InGaZnO4 in the amorphous phase, O atom (of a hydroxyl; neighbours Ga at 1.90 Å (which has 4 O), In at 2.17 Å (5 O); H at 0.981 Å; 0.98 Å from the defect) at interstitial H (charge +1; as a hydroxyl; nearest metals Ga at 2.5 Å, Ga at 2.6 Å, In at 2.6 Å, Ga at 2.9 Å and Zn at 3.1 Å); DFT (r2SCAN) (remark: not checked against measurements; a learned potential made the glass; without the cell's charged background, about 0.2 eV higher per unit of positive charge; with the core hole its sign may differ); initial-state oxygen 1s core-electron binding energy minus its mean value in the film without defects 1.08 eV; initial-state chemical shift of the O 1s XPS binding energy from the same atom's defect-free value 2.12 eV